{"compound": "MgY2NiCd", "space_group": "Cmmm", "system": "lattice fixed to that of MgY2NiCu", "method": "PBEsol", "mean distance to the nearest neighbour [Å]": 2.719, "mean distance from the Cd site to its 9 nearest neighbours [Å]": 2.972}
{"compound": "monoclinic yttrium niobate", "system": "-2.4% [100] uniaxial strain, lateral dimensions fixed", "method": "PBEsol", "mean distance to the nearest neighbour [Å]": 1.946, "shortest distance from O to its first shell of neighbours [Å]": 1.850, "longest distance from O to its first shell of neighbours [Å]": 1.935}
{"compound": "Ag2BaSnS4", "space_group": "C2/m", "system": "on the lattice of Ag2PbSnS4", "method": "r²SCAN", "mean distance to the nearest neighbour [Å]": 2.670, "mean distance from the Ba site to its 6 nearest neighbours [Å]": 2.987}
{"compound": "hafnium diselenide", "system": "free-standing 2D crystal", "method": "r²SCAN", "mean distance to the nearest neighbour [Å]": 2.670, "height between the outermost atoms [Å]": 3.096, "lattice constant a [Å]": 3.768, "mean distance from the Hf site to its 6 nearest neighbours [Å]": 2.670}
{"compound": "CuGaS2", "space_group": "P3m1", "system": "-3% biaxial strain in the (0001) plane", "method": "PBEsol", "remark": "doubtful", "mean distance to the nearest neighbour [Å]": 2.206, "shortest distance from S to its first shell of neighbours [Å]": 2.189, "longest distance from S to its first shell of neighbours [Å]": 2.350, "strain normal to the (0001) plane [%]": 1.904}
{"compound": "vanadium diselenide", "system": "free-standing 2D crystal", "method": "PBEsol", "mean distance to the nearest neighbour [Å]": 2.463, "height between the outermost atoms [Å]": 3.166, "lattice constant a [Å]": 3.268, "mean distance from the V site to its 6 nearest neighbours [Å]": 2.463}
{"compound": "InGaAl2Se6", "space_group": "Cm", "system": "(001) plane strained biaxially by +2.4%, remaining dimensions unchanged", "method": "r²SCAN", "mean distance to the nearest neighbour [Å]": 2.442, "shortest distance from Se to its first shell of neighbours [Å]": 2.351, "longest distance from Se to its first shell of neighbours [Å]": 2.720}
{"compound": "MnFe2Ni9", "space_group": "P4/mmm", "system": "(001) plane strained biaxially by +1%, remaining dimensions unchanged", "method": "PBEsol", "mean distance to the nearest neighbour [Å]": 2.470, "shortest distance from Mn to its first shell of neighbours [Å]": 2.496, "longest distance from Mn to its first shell of neighbours [Å]": 2.509}